1. m-hafnium(IV) oxide, chromium on the hafnium site, μ_tot(q = 0) = 2 μB, μ_tot(q = -1) = 3 μB: HISS + one-dimensional multiphonon theory with HSE06 coupling (remark: the host also self-traps holes; other routes probably dominate; such values missed their lab check badly, and real capture can be far faster) direct MPE hole capture cross section at 300 K (initial charge -1) 1.3e-15 cm²
2. 4H-carborundum, pair made of magnesium on the silicon site and a carbon vacancy, at the h site of Si and the k site of C, spin moment 1 μB in charge state +1 and 0 μB in charge state 0: DD-r2SCAN + one-dimensional multiphonon theory with HSE06 coupling (remark: from an extrapolated curve; near or past the s-wave limit, so it only shows fast capture; such values missed their lab check badly, and real capture can be far faster) direct MPE hole capture cross section at 300 K (initial charge 0) 2.4e-14 cm²
3. indium gallium zinc oxide (InGaZnO4) (P2/m, #10), platinum on the gallium site, ordered cations, spin moment of 0 μB in the +1 charge state and 1 μB in the 0 charge state: HSE06 + one-dimensional multiphonon theory (remark: other routes probably dominate; such values missed their lab check badly, and real capture can be far faster) direct multiphonon-emission cross section for conduction-band electron capture at 300 K, q = +1 5.9e-15 cm², direct multiphonon-emission cross section for conduction-band electron capture at 150 K, q = +1 7.6e-15 cm², direct multiphonon-emission cross section for conduction-band electron capture at 450 K, q = +1 5.8e-15 cm², Cn (300 K, direct multiphonon capture, defect charge q = +1 before capture) 1.4e-07 cm³/s, activation energy of the electron capture cross-section near 300 K, charge state +1 0.00 eV
4. α-Al2O3 (R-3c), interstitial Ir, net spin 0 μB at charge +3 and 1 μB at charge +2, in a metastable form at charge +3: DD-r2SCAN + one-dimensional multiphonon theory with HSE06 coupling (remark: the same atoms are lower as another defect; the carrier changes its orbital on the way; from an extrapolated curve; other routes probably dominate; such values missed their lab check badly, and real capture can be far faster) direct multiphonon-emission cross section for conduction-band electron capture at 300 K, q = +3 1.1e-20 cm²
5. β-Si3N4 (P63/m), interstitial Ir, net spin 1 μB at charge 0 and 0 μB at charge -1: DD-r2SCAN + one-dimensional multiphonon theory with HSE06 coupling (remark: from an extrapolated curve; other routes probably dominate; such values missed their lab check badly, and real capture can be far faster) direct MPE hole capture cross section at 300 K (initial charge -1) 3e-24 cm²
6. wurtzite gallium mononitride, lithium on the gallium site, μ_tot(q = +1) = 3 μB, μ_tot(q = 0) = 2 μB: HSE06 + one-dimensional multiphonon theory (remark: the same atoms are lower as another defect; the spin is unsure; from an extrapolated curve; such values missed their lab check badly, and real capture can be far faster) direct MPE hole capture cross section at 300 K (initial charge 0) 9.7e-16 cm², direct MPE hole capture cross section at 150 K (initial charge 0) 3.5e-16 cm², direct MPE hole capture cross section at 450 K (initial charge 0) 1.6e-15 cm², hole capture coefficient Cp at 300 K by direct multiphonon capture, initial charge state 0 9.7e-09 cm³/s, Ea(σp) near 300 K, q = 0 before capture 0.04 eV
7. bixbyite In2O3 (Ia-3), Bi on In's site, on the In site with 6 O neighbours at a mean 2.19 Å, net spin 0 μB at charge +2 and 1 μB at charge +1, in a metastable form at charge +2: HSE06 + one-dimensional multiphonon theory (remark: from an extrapolated curve; near or past the s-wave limit, so it only shows fast capture; such values missed their lab check badly, and real capture can be far faster) direct multiphonon-emission cross section for conduction-band electron capture at 300 K, q = +2 5.9e-12 cm², direct multiphonon-emission cross section for conduction-band electron capture at 150 K, q = +2 1.3e-11 cm², direct multiphonon-emission cross section for conduction-band electron capture at 450 K, q = +2 3.6e-12 cm², Cn (300 K, direct multiphonon capture, defect charge q = +2 before capture) 0.00015 cm³/s, activation energy of the electron capture cross-section near 300 K, charge state +2 -0.03 eV
8. MgO (Fm-3m), P on O's site, net spin 2 μB at charge +1 and 1 μB at charge 0: HSE06 + one-dimensional multiphonon theory (remark: the carrier changes its orbital on the way; from an extrapolated curve; such values missed their lab check badly, and real capture can be far faster) direct MPE hole capture cross section at 300 K (initial charge 0) 6.5e-19 cm², direct MPE hole capture cross section at 150 K (initial charge 0) 4.2e-19 cm², direct MPE hole capture cross section at 450 K (initial charge 0) 1.4e-18 cm², hole capture coefficient Cp at 300 K by direct multiphonon capture, initial charge state 0 5.1e-12 cm³/s, Ea(σp) near 300 K, q = 0 before capture 0.04 eV
9. CuAu-type In0.5Ga0.5As, arsenic antisite on the indium site, μ_tot(q = +2) = 0 μB, μ_tot(q = +1) = 1 μB: HSE06 + one-dimensional multiphonon theory (remark: such values missed their lab check badly, and real capture can be far faster) direct multiphonon-emission cross section for conduction-band electron capture at 300 K, q = +2 3.3e-13 cm², direct multiphonon-emission cross section for conduction-band electron capture at 150 K, q = +2 6.8e-13 cm², direct multiphonon-emission cross section for conduction-band electron capture at 450 K, q = +2 2e-13 cm², Cn (300 K, direct multiphonon capture, defect charge q = +2 before capture) 2e-05 cm³/s, activation energy of the electron capture cross-section near 300 K, charge state +2 -0.03 eV
10. diamond cubic elemental silicon, pair made of substitutional gold and a hydrogen interstitial, μ_tot(q = +1) = 1 μB, μ_tot(q = 0) = 2 μB: r2SCAN + one-dimensional multiphonon theory with HSE06 coupling (remark: the spin is unsure; the carrier changes its orbital on the way; from an extrapolated curve; such values missed their lab check badly, and real capture can be far faster) direct MPE hole capture cross section at 300 K (initial charge 0) 2.6e-14 cm²
11. germanium-I, bismuth–vacancy pair, μ_tot(q = -1) = 2 μB, μ_tot(q = -2) = 1 μB: r2SCAN + one-dimensional multiphonon theory with HSE06 coupling (remark: the spin is unsure; depends on the cell's size; from an extrapolated curve; such values missed their lab check badly, and real capture can be far faster) direct multiphonon-emission cross section for conduction-band electron capture at 300 K, q = -1 6.5e-19 cm²
12. zinc-blende gallium monoarsenide (F-43m, #216), vanadium on the gallium site, μ_tot(q = 0) = 2 μB, μ_tot(q = -1) = 3 μB: HISS + one-dimensional multiphonon theory with HSE06 coupling (remark: from an extrapolated curve; such values missed their lab check badly, and real capture can be far faster) direct multiphonon-emission cross section for conduction-band electron capture at 300 K, q = 0 9e-19 cm²